Computed values

With r2SCAN + T-matrix and Boltzmann transport, we obtain for an Ir_C center in carbon (#227) (N_defect = 1e20 cm^-3, charge state -1, free-carrier scattering omitted) (remark: this method missed its lab check on dopants that give free carriers) a mean phonon-defect scattering rate (4 THz) of 190 ns⁻¹, a mean phonon-defect scattering rate (6 THz) of 180 ns⁻¹, a mean phonon-defect scattering rate (8 THz) of 79 ns⁻¹, a mean phonon-defect scattering rate (12 THz) of 130 ns⁻¹, a mean phonon-defect scattering rate (16 THz) of 170 ns⁻¹ and a mean phonon-defect scattering rate (24 THz) of 130 ns⁻¹.